{"formula": "reaction Pt(CH2CHCH2)2* → Pt(CH2CHCH2)* + CH2CHCH2* on Si-terminated PtSi(011) (axes b < a < c) precovered with 5.7 Cl per nm²", "case": "1.58 nm² cell", "xc": "RPBE//rev-vdW-DF2", "remark": "the saddle is mainly another motion than the bond's breaking", "transition-state energy relative to the gas-phase reactant [eV]": 2.34, "change in apparent activation energy relative to the clean surface, both measured from the gas phase [eV]": 4.35}
{"formula": "the reaction SiH3CH3* → SiH2CH3* + H* on Ni/Si-terminated NiSi(111) precovered with 1.9 (Cp) per nm²", "case": "1.54 nm² cell", "xc": "RPBE//rev-vdW-DF2", "remark": "any barrier to entering the layer is left out", "transition-state energy relative to the gas-phase reactant [eV]": 0.43}
{"formula": "reaction Al(C2H5)3* → Al(C2H5)2* + C2H5* on Al/Ni-terminated NiAl(110) precovered with 3.0 (EtCp) per nm²", "case": "1.64 nm² cell", "xc": "optB88-vdW//rev-vdW-DF2", "remark": "the same calculation in rev-vdW-DF2 missed its lab check on clean surfaces' barriers", "transition-state energy relative to the gas-phase reactant [eV]": 0.05}
{"formula": "the reaction SiH2I2* → SiH2I* + I* on Si-terminated tetragonal MoSi2(112) precovered with 4.0 PF3 per nm²", "case": "1.24 nm² cell", "xc": "optB88-vdW//rev-vdW-DF2", "remark": "the same calculation in rev-vdW-DF2 missed its lab check on clean surfaces' barriers; the layer has a lower arrangement that the search missed; the surface itself rearranges; counts from the reactant's rearranged layer; the top may be too high, as its layer is in a higher form than the reactant's; the search may have missed a lower arrangement of the layer; any barrier to entering the layer is left out; only an estimate, as no saddle converged", "transition-state energy relative to the gas-phase reactant [eV]": -0.27}
{"formula": "Mo(PF3)6* dissociation into Mo(PF3)5* and PF3* on N-precovered Mo(110) (4.6 N/nm²)", "case": "1.75 nm² cell", "xc": "RPBE//rev-vdW-DF2", "remark": "the layer rearranges into a higher form than its reference, and a lower one may exist; the search may have missed a lower arrangement of the layer; only an estimate, as no saddle converged", "transition-state energy relative to the gas-phase reactant [eV]": 3.20}
{"formula": "the reaction TiCpCl3* → TiCpCl2* + Cl* on Al-terminated γ-TiAl(110) precovered with 3.7 CH3CH(CH2)CH3 per nm²", "case": "1.37 nm² cell", "xc": "r2SCAN+rVV10//rev-vdW-DF2", "remark": "the same calculation in rev-vdW-DF2 missed its lab check on clean surfaces' barriers; the barrier may be too high, as the path starts above the reactants' lowest state; the surface itself rearranges; the energy of spin polarization is rev-vdW-DF2's; the layer rearranges into a higher form than its reference, and a lower one may exist; may include a further rebuilding of the surface; the slab's lower magnetic state isn't used", "transition-state energy relative to the gas-phase reactant [eV]": 0.17}
{"formula": "splitting of surface-bound SiCl4 into surface-bound SiCl3 and Cl on the Co/Si-terminated (100) face of CoSi already carrying 3.4 PF3 adsorbates per square nanometer", "case": "1.17 nm² cell", "xc": "RPBE//rev-vdW-DF2", "remark": "any barrier to entering the layer is left out; DFT didn't follow the whole path", "transition-state energy relative to the gas-phase reactant [eV]": 1.59}
{"formula": "reaction Rh(CH2CHCHCH2)(Cp)* → Rh(Cp)* + CH2CHCHCH2* on Rh(111) precovered with 5.7 NH per nm²", "case": "1.57 nm² cell", "xc": "r2SCAN+rVV10//rev-vdW-DF2", "remark": "the same calculation in rev-vdW-DF2 missed its lab check on clean surfaces' barriers; the barrier may be too high, as the path starts above the reactants' lowest state; the saddle has no imaginary mode on a rigid slab; DFT didn't follow the whole path; the slab's lower magnetic state isn't used", "transition-state energy relative to the gas-phase reactant [eV]": -0.47}
{"formula": "Ir(CH2CHCH2)(CO)3(a) → Ir(CH2CHCH)(CO)3(a) + H(a) on the Ir(111) surface with a preadsorbed oxygen density of 7.4 atoms/nm²", "case": "1.61 nm² cell", "xc": "optB88-vdW//rev-vdW-DF2", "remark": "the same calculation in rev-vdW-DF2 missed its lab check on clean surfaces' barriers; the barrier may be far too high, as the path may not begin at the reactant's lowest pose", "transition-state energy relative to the gas-phase reactant [eV]": -1.01}
{"formula": "dissociation of Co(CH2CHCH2)(CO)3* into Co(CO)3* and CH2CHCH2* on the Si-terminated CoSi2(111) slab precovered by N(CH3)2 at 2.7 per nm²", "case": "1.49 nm² cell", "xc": "RPBE//rev-vdW-DF2", "remark": "the path may rise further; a lower path may have been missed; only an estimate, as no saddle converged", "transition-state energy relative to the gas-phase reactant [eV]": 1.94}
{"formula": "surface reaction SiH2Cl2_ad → SiHCl2_ad + H_ad on Si-terminated Mo3Si(110) in the presence of 8.9 coadsorbed Cl per nm²", "case": "1.35 nm² cell", "xc": "RPBE//rev-vdW-DF2", "remark": "the barrier may be too low, as DFT didn't follow the whole path", "transition-state energy relative to the gas-phase reactant [eV]": 3.15}
{"formula": "reaction TiCpCl3* → TiCl3* + (Cp)* on Al-terminated Al3Ti(110) precovered with 2.9 CH3CH(CH2)CH3 per nm²", "case": "1.4 nm² cell", "xc": "optB88-vdW//rev-vdW-DF2", "remark": "the same calculation in rev-vdW-DF2 missed its lab check on clean surfaces' barriers; the barrier may be too high, as the path starts above the reactants' lowest state; the layer rearranges into a higher form than its reference, and a lower one may exist; the search may have missed a lower arrangement of the layer", "transition-state energy relative to the gas-phase reactant [eV]": 0.66}